Calculated properties

compound & symmetry & method & surface energy weighted by Wulff facet area fractions [J/m^2] & relative area of the most exposed facet family in the Wulff construction [%] & equilibrium morphology flatness & particle elongation (Gibbs–Wulff construction) & sphericity of the equilibrium crystal shape & formation energy of a 5 nm nanoparticle [eV/atom] \\
\hline
ScIn2W2N4 & R-3m & r2SCAN+rVV10 & 1.04 & 55 & 2.77 & 1 & 0.76 & -0.707 \\
B$_{2}$MoO$_{6}$ & Pnma & r²SCAN & 0.26 & 35 & 1.02 & 1.21 & 0.85 & -2.264 \\
CsRbInAlSe4 & P4/nbm & r2SCAN+rVV10 & 0.35 & 39 & 1 & 1.79 & 0.91 & -1.130 \\
MgRb$_{2}$S$_{2}$Se$_{2}$Sn & P$\bar{4}$2$_{1}$m & r2SCAN+rVV10 & 0.38 & 49 & 1 & 1.99 & 0.87 & -1.120 \\